Simulation summary

With DFT-PBE, we obtain for Zn substituting for Ga in Ga2AlAs3 [I-4m2] (1 in 10) a ΔE_sub of 0.8 eV.
With PET-OMAD-S (machine-learned potential), we obtain for P substituting for S (P_S) in pyrite-type CuS2 (1 out of 16) a ΔE_sub of 0.3 eV.
Calculations on Al substituting for Si (Al_Si) (site 1 of 2) in 4H-CSi (1 out of 16) with PET-MAD-S 1.6 (machine-learned potential) yield a ΔE_sub of 1.1 eV.
With PBE+D3(BJ), we obtain for Sb substituting for Mo (Sb_Mo) (site 3 of 3) in ordered W0.25Mo0.75S2 [Pmm2] (1 out of 6) a ΔE_sub of 5.6 eV.
Calculations on Br substituting for Se (Br_Se) (site 2 of 4) in MoNb2Se8W [Pmm2] (1 out of 16) with MS2 (remark: doubtful: it includes the strain energy of another functional's geometry) yield a ΔE_sub of -0.6 eV.
Calculations on Ti substituting for Zr (Ti_Zr) in Ni4ZnZr [F-43m] (1 out of 4) with DFT-PBEsol yield a ΔE_sub of 0.7 eV.
Calculations on In substituting for Si (In_Si) (site 3 of 3) in CGe4Si3Sn2 [Imm2] (1 out of 9) with DFT-r2SCAN (remark: doubtful: it includes the strain energy of another functional's geometry) yield a ΔE_sub of 0.5 eV.
With DFT-r2SCAN, we obtain for Sb substituting for Sn (Sb_Sn) (next to 6 Se) in ordered SnS0.5Se1.5 [P3m1] (1 out of 8) (remark: doubtful: it includes the strain energy of another functional's geometry) a ΔE_sub of 0.9 eV.
With PBE+D3(BJ), we obtain for Cl substituting for S (Cl_S) (site 3 of 3) in Hf2S3Se3Zr [P3m1] (1 out of 12) a ΔE_sub of 0.0 eV.
With DFT (LDA), we obtain for F substituting for O (F_O) (site 5 of 5) in ordered Ge0.5Si0.5O2 [C2] (1 out of 24) (remark: doubtful: it includes the strain energy of another functional's geometry) a ΔE_sub of 2.6 eV.
Calculations on P substituting for S (P_S) in tungstenite (S2W) [P63/mmc] (doped at 1 in 16, biaxially strained by +2% in the (0001) plane) with PET-MAD-S 1.6+D3(BJ) (machine-learned potential) yield a ΔE_sub of 1.6 eV.
With PBE+D3(BJ), we obtain for As substituting for Ge (next to 3 Ge and 1 Si) in Ge5SiC2 [P3m1] (1 in 20) (remark: doubtful: it includes the strain energy of another functional's geometry) a ΔE_sub of 0.4 eV.
With SCAN, we obtain for Zr substituting for vanadium (Zr_V) in rock-salt CV [Fm-3m] (1 out of 16) (remark: doubtful: it includes the strain energy of another functional's geometry) a ΔE_sub of 0.2 eV.
With DFT-PBE, we obtain for Cu substituting for Ni (Cu_Ni) in AlNi [R-3m] (+1.6% equibiaxial strain in (0001) ∥ cubic {111}, replacing 1 in every 16) a ΔE_sub of 0.6 eV.
With DFT-PBEsol, we obtain for Zn substituting for Ga in LiPtGa2 [Fm-3m] (1 in 16) a ΔE_sub of 0.1 eV.
With PET-MAD-S 1.6 (machine-learned potential), we obtain for Al substituting for Zn (Al_Zn) in ordered Mg0.6Zn0.4O [R-3m] (1 out of 14) a ΔE_sub of -2.7 eV.